Calculated properties

bixbyite In2O3 (space group Ia-3), Ga on In's site next to a vacancy of In, charge -1, on the In site with 6 O at 2.13 to 2.23 Å / r²SCAN / net atomic charge from Bader analysis for one O atom 3.1 Å from the center of the defect: -0.71 e / net atomic charge from Bader analysis for one O atom 3.2 Å from the center of the defect: -1.25 e / net atomic charge from Bader analysis for one O atom 3.5 Å from the center of the defect: -1.31 e / net atomic charge from Bader analysis for one O atom 4.0 Å from the center of the defect: -1.25 e / net atomic charge from Bader analysis for one In atom 4.3 Å from the center of the defect: 1.93 e / net atomic charge from Bader analysis for one In atom 4.4 Å from the center of the defect: 1.94 e
polar o-phase (Pca21) HfO2 (011) film with 6 layers of metal ions and vacuum on both sides, polar axis c, with 1 × (F⁻ added on the positive face and O replaced by F on the negative face) per 37 Å² cell / r²SCAN on r²SCAN+rVV10 geometries (remark: not checked against measurements; the bare film is only metastable) / surface charge-pair formation energy E_f with respect to the clean film (per pair, HF in, H2O out, favorable if negative): -4.359 eV
orthorhombic titanium disilicide (TiSi2) (space group Cmcm), vacancy-assisted Bi migration, on Si's site, paired with a vacancy of Si, axes a < c < b / r²SCAN / net atomic charge of Bi from Bader analysis, lowest-energy state: -0.73 e / Bi magnetic moment in the lowest-energy configuration: 0 μ_B / defect-induced volume change upon relaxation, lowest-energy state: 10.2 Å3 / d_min(Bi-Si) in the lowest-energy configuration: 2.63 Å / d_min(Bi-Ti) in the lowest-energy configuration: 2.65 Å
monoclinic ZrO2 (space group P21/c), Er on Zr's site, with the pure elements as reservoirs / HSE (remark: a hybrid suits this metal reservoir poorly; the guest's 4f shell is frozen; not checked against measurements) / formation energy (charge +2, Fermi level at VBM): 1.40 eV / formation energy (charge +1, Fermi level at VBM): 1.85 eV
SiO2 (nitrided) on SiC (4H polytype, polar planes), Si atom (bonded to 1 H at 1.46 Å, 2 O at 1.62 to 1.65 Å and 1 N at 1.72 Å; bonded to the added H; 1.8 Å into the amorphous SiO2 from the interface at the Si face (0001) of 4H-SiC) at an O vacancy with added H (charge 0; spin moment 1 μB; 1.6 Å into the amorphous SiO2 from the interface at the Si face (0001) of 4H-SiC) in a stack / r²SCAN ΔSCF on HSE06 geometries (remark: atoms' shifts narrowly missed their lab check; one small model of the interface; the mean of any spin-split line; a lower structure may be missing; the frozen core made Si's shifts 12% too large in test molecules; includes this model's interface dipole) / shift in the silicon 2p core-electron binding energy from its mean inside the pristine 4H-SiC: 1.30 eV
elementary step CH3NC(CH3)NCH2* → CH3NC(CH3)NCH* + H* at the Co/Si-terminated (110) surface of CoSi2 / optB88-vdW//rev-vdW-DF2 (remark: the same calculation in rev-vdW-DF2 missed its lab check) / E_a from the adsorbed reactant: 0.99 eV / apparent activation energy relative to the gas-phase reactant: -2.42 eV
elementary step NbCl5* → NbCl4* + Cl* on NbSi2(10-12) (Si termination) with CH3 pre-adsorbed at 6.5 per nm², 1.53 nm² cell / rev-vdW-DF2 (remark: the surface itself rearranges; the layer rearranges into a higher form than its reference, and a lower one may exist; may include a further rebuilding of the surface; getting through the layer probably has a higher barrier) / stretched Nb-Cl bond length in the TS geometry (bond breaking): 3.13 Å / magnitude of the imaginary vibrational wavenumber at the saddle point, slab kept rigid: 62 cm-1 / net Bader charge of the adsorbate at the transition state: -1.60 e / ZPVE correction to the forward barrier height: 0.02 eV
beta-silicon nitride, Tc-on-Si substitution (Tc_Si), net spin 0 μB at charge -3 and 1 μB at charge -4, in a metastable form at charge -4 / DD-r²SCAN (remark: one charge is never the lowest (negative U); an unsure charge correction; such values missed their lab check) / vertical photoionization energy for electron emission from charge state -4: 1.95 eV / vertical emission energy for recombination of a valence band hole with the defect in charge state -4: 5.00 eV
O interstitial near the amorphous Al2O3/amorphous In3GaZn2O8 interface, 2.9 Å into the amorphous Al2O3 from interface 2, bonded to 2 Al + 1 In at charge +2, bonded to 2 Al + 1 Zn at charge -2 / r²SCAN (remark: one site in one model; a metastable level in HSE06; the defect moves or rebonds away from this site; its depth differs with its charge; the same calculation in HSE06 missed its lab check) / E(0/-1) − E_V, with E_V of amorphous In3GaZn2O8: 0.93 eV
In-Ga-Zn oxide (amorphous, 2:3:1 metal atomic ratio), O atom (neighbours Ga at 1.95 Å (which has 5 O), Zn at 1.99 Å (4 O), In at 2.13 Å (6 O); 3.48 Å from the defect) at an O vacancy (charge 0; the missing O was bonded to 1 In and 2 Ga; nearest metals In at 1.4 Å, Ga at 2.0 Å, Ga at 2.5 Å, Zn at 3.5 Å and Ga at 3.5 Å), 1 eV broadening, energy scale calibrated to ZnO's measured peak / r²SCAN with a full core hole (remark: such values missed their lab check; a learned potential made the glass) / oxygen K-edge XAS onset (0.25 Mb cross-section threshold): 531.99 eV / spectral centroid E_c of the oxygen K-edge absorption in the range 528 to 548 eV: 538.28 eV / E_peak (O K-edge XAS, peak 1 of 2): 534.4 eV / absorption peak position E_peak at the O K edge (peak 2 of 2): 539.5 eV
LaAlO3 in non-crystalline form, reaction Al-O + H2O → Al-OH + H-O of one molecule with one Al-O bond, at one 1.73 Å bond picked as typical, with the attacked Al bonded to 4 O, and the leaving O to 2 Al and 2 La at angles of 84°, 118° and 131° to the bond / r²SCAN+rVV10 (remark: a learned potential made the glass; other bonds change too) / ZPE correction to the energy of the unreacted molecule next to the bond (relative to the free gas and bare glass): 0.10 eV
a-SiO2 (4.1 OH/nm²), band of the twist of CH2 bonded to C and Si (mixed with the rock of CH3 bonded to C; one mode per cell) at the reacting site before the step O-H* + O-Si(nPr)Cl2* → (O)2Si(nPr)Cl* + HCl (earlier: Si(nPr)Cl3 binds at O-H and loses Cl as HCl), 1.5 nm² cell / GGA-PBEsol (remark: such values missed their lab check in r2SCAN+rVV10; one small patch, and a learned potential made the glass) / harmonic frequency ω: 971 cm-1
tetragonal germanium dioxide, P-on-Ge substitution (P_Ge), charge +1 / r²SCAN + T-matrix (remark: not checked against measurements; the defect's scattering is probably a little low; a charged defect's resonance can depend on the cell's size) / lowest resonance frequency in phonon scattering from the phase shifts, including broad resonances: 6.2 THz
clean Ru(0001) surface, band of the skeletal bend at Ti bonded to three N and three Ru (one mode per cell) at the reacting site after the step Ti(NMe2)4 → Ti(NMe2)3* + NMe2*, 1.0 nm² cell / rev-vdW-DF2 (remark: such values missed their lab check in r2SCAN+rVV10; the product may have lower forms) / harmonic frequency ω: 316 cm-1
AlN(10-10) surface with every topmost Al capped by one NH2 and every topmost N by one H, N atom (in C6H18N3Sn; bonded to 2 C and Sn; accepting an H bond from N) of the adsorbed product of the step N-H* + Sn(NMe2)4 → N-Sn(NMe2)3* + HNMe2, coverage 1.08 per nm² / r²SCAN on r²SCAN+rVV10 geometries (remark: the product may have lower forms) / Bader charge on N in the ground state: -1.25 e / net Bader charge of the core-ionized nitrogen atom, core-hole charge included: -1.18 e / ΔN_Bader of the adsorbate (core-hole state minus ground state, overestimates charge transfer): 0.19
MeCpH on Rh(100), MeCpH: 1-methylcyclopentadiene / rev-vdW-DF2 (remark: this method missed its lab check) / E_ads (negative if bound): -2.65 eV / formation energy (reference species: CH4(g), H2(g)): 3.82 eV
Y2O3(111) (bixbyite, fluorinated, bridging F at 3.1 nm⁻²), C atom (in C3H9Si; bonded to 3 H and Si; C-Si 1.87 Å; one of 2 alike) of reacted SiMe3Cl (split into C3H9Si (on O) and Cl (on Y)), coverage 0.52 per nm² / r²SCAN ΔSCF on r²SCAN+rVV10 geometries (remark: not checked against measurements; other products may be lower) / C 1s binding energy minus that of C bonded to 3 H and one Si in Si(CH3)3Cl gas: -0.75 eV / initial-state part of the C 1s shift relative to C bonded to 3 H and Si in gaseous SiMe3Cl: 0.19 eV / final-state (screening) part of the C 1s shift relative to C bonded to 3 H and Si in gaseous SiMe3Cl: -0.94 eV
hexagonal boron nitride, pair made of an O-on-N substitution and a Mg-on-B substitution (O_N–Mg_B), at the measured lattice, charge +1, spin 1/2, about Cs symmetry, nucleus: B with 3 N at 1.43 to 1.47 Å, 1.43 Å from the atom with the most spin, mean of 2 alike / DD-PBE0 on HSE06 geometries / isotropic ¹¹B hyperfine coupling constant: -2.32 MHz / A_dip(¹¹B) (A∥ = A_iso + 2A_dip): 4.50 MHz / e²qQ/h for ¹¹B: 3.64 MHz / site spin magnetisation (Voronoi-cell integration): 0.010 electrons
4H-silicon carbide, pair made of a N-on-C substitution and a Cl-on-C substitution (N_C–Cl_C), 4H polytype, charge -1, spin 1/2, on the hexagonal site of C and the hexagonal site of C, about C1 symmetry, nucleus: C with 4 Si at 1.83 to 1.89 Å, 1.83 Å from the atom with the most spin / PBEsol on HSE06 geometries (remark: rough, as it's sensitive to the k-mesh) / isotropic ¹³C hyperfine coupling constant: 30.0 MHz / dipolar ¹³C hyperfine coupling constant T (A∥ = a_iso + 2T): 1.78 MHz
a-In-Zn-O (cation ratio In:Zn = 1:5), H atom (of a hydroxyl; nearest O at 1.011 and 1.58 Å; its O has Zn at 2.03 Å (which has 4 O), In at 2.24 Å (6 O), In at 2.26 Å (5 O)) at interstitial H (charge +1; as a hydroxyl; nearest metals Zn at 2.3 Å, Zn at 2.4 Å, In at 2.5 Å, In at 2.7 Å and Zn at 2.9 Å) / LAK on r²SCAN geometries (remark: such values missed their lab check, which had only other elements; a learned potential made the glass) / nuclear quadrupole coupling constant C_Q of ²H: 0.163 MHz / electric-field-gradient (EFG) asymmetry η: 0.07
AlCl3/Al-terminated RuAl(100) with an O precoverage of 16.7 nm⁻², 1.07 nm² cell / RPBE//rev-vdW-DF2 (remark: the same calculation in rev-vdW-DF2 missed its lab check on clean surfaces; the surface itself rearranges; the layer rearranges into a lower form than its reference; it may split as it lands; the layer has a lower arrangement that the search missed) / E_ads (negative if bound): -1.92 eV
gaseous MoH(NH2NH)(CO)3 / ωB97X-D3(BJ) / total dipole moment: 5.94 D
clean AlAs(001)-c(4×4)β surface, reaction AsH2C(CH3)3(g) → AsHC(CH3)3* + H* (dissociative adsorption) at the two atoms of one dimer (bare As and bare As), the dimer is the middle one of its block, 1.28 nm² cell / r²SCAN+rVV10 (remark: this method missed its lab check on barriers; other bonds change too) / reverse barrier height E_b,rev: 0.50 eV
a-In-Ga-O (cation ratio In:Ga = 1:5), O atom (neighbours Ga at 1.83 Å (which has 4 O), Ga at 1.86 Å (4 O), In at 2.07 Å (5 O)), defect-free, quenched sample 6, 1 eV broadening, energy scale calibrated to ZnO's measured peak / r²SCAN with half a core hole (remark: not checked against measurements; a learned potential made the glass) / maximum cross-section σ_max of the 1st of 4 O K-edge absorption peaks: 1.04 Mb / O K-edge XANES peak height (absolute cross section, 2nd of 4 peaks): 1.26 Mb / oxygen K-edge X-ray absorption cross section at peak 3 of 4: 0.92 Mb / O K-edge XAS intensity at the top of peak 4 of 4 (as a cross section): 0.49 Mb
gas-phase dissociation Hf(allyl)(NMe2)3⁻ → Hf(NMe2)3⁻ + allyl / ωB97M-V//ωB97X-D3(BJ) (remark: not checked against measurements) / dissociation energy at 0 K: 3.06 eV
hydroxylated α-Al2O3 (0001) with a bridging OH density of 15.3 nm⁻², reaction O-H* + ZrBr4 → O-ZrBr3* + HBr (first ligand exchange), 1.37 nm² cell / r²SCAN+rVV10 / vacuum-aligned highest occupied eigenvalue of the initial slab: -5.57 eV / E_LUMO of the slab vs. vacuum (before the step): -0.60 eV / highest occupied level of the slab relative to the vacuum level after the reaction and removal of any gaseous product: -7.24 eV / post-reaction slab LUMO (vs. vacuum, any volatile product removed): -3.14 eV
Sn-doped polar orthorhombic ZrO2 (Pca2₁) with Sn on 6.25% of cation sites, (111) film at +2% biaxial strain, one quasi-random Zr30Sn2O64 cell / r²SCAN+rVV10 / density ρ: 5.977 g/cc / effective polar optical phonon frequency: 284 cm-1
amorphous Ga-Zn oxide (Ga:Zn = 1:1), Ga atom (bonded to 3 O; to 4 O without the defect; 1.54 Å from the defect) at an O vacancy with one H 3.9 Å away (charge -1; as H on metal; the missing O was bonded to 3 Ga; the metals nearest to the vacant site are Ga at 1.3 Å, Ga at 1.5 Å, Zn at 1.8 Å, Zn at 3.2 Å and Zn at 3.3 Å) / HSE06 on r²SCAN geometries (remark: such values missed their lab check; a learned potential made the glass; metals trap two of the electrons) / NQCC C_Q for Ga-71: 10.8 MHz
holmium-doped HfO2 in the polar Pca2_1 phase, Ho on 18.8% of cation sites with compensating V_O on 4.69% of O sites, stress-free, one quasi-random Hf26Ho6O61 cell / r²SCAN+rVV10 (remark: the polar phase is strongly distorted) / mean Bader charge on Ho atoms: 2.21 e / mean Bader charge on Hf atoms: 2.72 e / mean Bader charge on O atoms: -1.38 e
parallel-aligned 2L GaS under interlayer sliding from AbbA-BccB to AbbA-CaaC stacking, at +4% biaxial strain, sites lettered from the bottom, anions in capitals / optB86b-vdW (remark: not checked against measurements) / cell parameter a (kept at the isolated-layer value, including the applied strain): 3.736 Å / change in the electrostatic potential offset (upper vacuum plateau minus lower): 0.6 mV / 2D ferroelectric polarization (half the magnitude of the out-of-plane dipole change per area on switching): 0.003 pC/m / interlayer shear strength: 338 MPa / second-order 2D elastic constant C11 of a single sheet: 65.0 N/m / second-order 2D elastic constant C12 of a single sheet: 10.3 N/m
interstitial Cl in amorphous In-Ga-Zn oxide (In:Ga:Zn = 3:1:1) / HSE (remark: a learned potential made the glass; not checked against measurements; a lower hop is often missed; one hop doesn't show how mobile it is) / σ(E_a) over sites, lowest single hop of Cl, q = -1: 0.52 eV
a-InGaZnO4 (6.9 OH/nm²), band of the bend of OH bonded to Si (one mode per cell) at the reacting site after the step O-SiH3* + H2O → O-SiH2(OH)* + H2 (earlier: SiH3(NiPr2) binds at O-H and loses NiPr2 as HNiPr2), 1.2 nm² cell / rev-vdW-DF2 (remark: such values missed their lab check in r2SCAN+rVV10; one small patch, and a learned potential made the glass; the product may have lower forms) / harmonic frequency ω: 1183 cm-1